Zn3Mg8Ca3 [Immm] | r2SCAN | reflectance at 450 nm: 72 % | reflectance at 550 nm: 77 % | reflectance at 633 nm: 80 % | reflectance at 650 nm: 80 %
Al4AgCu3Y2 [P-4m2] | r2SCAN | reflectance at 450 nm: 43 % | reflectance at 550 nm: 42 % | reflectance at 633 nm: 66 % | reflectance at 650 nm: 68 %
RhPt3In2 [Pmc21] | r2SCAN | reflectance at 450 nm: 55 % | reflectance at 550 nm: 59 % | reflectance at 633 nm: 62 % | reflectance at 650 nm: 62 %
ordered Na2Ba0.25Sr0.75 [P3m1] | r2SCAN | reflectance at 450 nm: 75 % | reflectance at 550 nm: 82 % | reflectance at 633 nm: 83 % | reflectance at 650 nm: 84 %